Within DFT-r2SCAN, an interstitial H atom complexed with Hf-site Ca (H_i–Ca_Hf) in baddeleyite-type hafnia (ground-state configuration in each charge state) (remark: the pair may not be bound; not checked against measurements) is found to have a lowest principal value of the elastic dipole (positive if it expands the crystal) (charge -3, Fermi level at the valence band top) of 9.6 eV, a middle principal value of the elastic dipole (positive if it expands the crystal) (charge -3, Fermi level at the valence band top) of 14.2 eV and a highest principal value of the elastic dipole (positive if it expands the crystal) (charge -3, Fermi level at the valence band top) of 24.9 eV.
A vacant Al site complexed with Al-site Mg (Va_Al–Mg_Al) in sapphire (aluminum oxide) (ground-state configuration in each charge state) was studied in DD-r2SCAN (remark: the pair may not be bound; the supercell may bias an open shell's anisotropy; not checked against measurements), where its lowest principal value of the elastic dipole (positive if it expands the crystal) (charge -3, Fermi level at the valence band top) equals 7.2 eV, its middle principal value of the elastic dipole (positive if it expands the crystal) (charge -3, Fermi level at the valence band top) equals 23.6 eV and its highest principal value of the elastic dipole (positive if it expands the crystal) (charge -3, Fermi level at the valence band top) equals 26.9 eV.
Within DFT-r2SCAN, Al-site Zr complexed with Al-site Zr (Zr_Al–Zr_Al) in aluminum nitride (AlN) (ground-state configuration in each charge state) (remark: the spin is unsure; not checked against measurements) is found to have a lowest principal value of the elastic dipole (positive if it expands the crystal) (charge 0) of 11.9 eV, a middle principal value of the elastic dipole (positive if it expands the crystal) (charge 0) of 31.2 eV and a highest principal value of the elastic dipole (positive if it expands the crystal) (charge 0) of 31.6 eV.